DFT results

Compound; Symmetry; Case; Theory; Result
CoNi3Si8; C2/m, monoclinic; uniaxial [010] strain of +0.5%; GFN1-xTB (tight binding); V/N 14.6 A^3/atom
aluminum nitride; -; uniaxial [11-20] strain of +3.6%; WC; "total energy per atom referenced to zero strain 12.46 meV/atom; applied uniaxial stress (σ > 0 for tension) 10.33 GPa"
ordered Mg0.5Zn0.5O; R-3m, rhombohedral; -; PBE+rVV10L; hole effective mass (harmonic mean over directions) 1.153 m_e
Mg4SnSiO8; P3m1; -; DFT (PBEsol); "hole effective mass (harmonic mean over directions) 3.341 m_e; Voigt–Reuss–Hill shear modulus 40.26 GPa; polycrystalline Young's modulus (Hill) 107.5 GPa; elastic stiffness coefficient c11 149.9 GPa; elastic stiffness coefficient c12 78.96 GPa"